Computed values

- BaCa2H5F [P321]: r2SCAN ΔE_f -1.20 eV/atom